Simulation summary

compound & symmetry & system & functional & result \\
\hline
Ni4Al & Imma & (001) surface, 17.8 Å film & r2SCAN & electronic DOS in a window of about ±0.2 eV centered on the Fermi energy 0.696 states/eV per atom; spin polarization near the Fermi level -44.99 %; largest on-site spin moment 0.575 Bohr magnetons \\
Hf2CoCuGe2 & P3m1 & (11-20) surface, 8.1 Å film & r2SCAN & electronic DOS in a window of about ±0.2 eV centered on the Fermi energy 0.526 states/eV per atom \\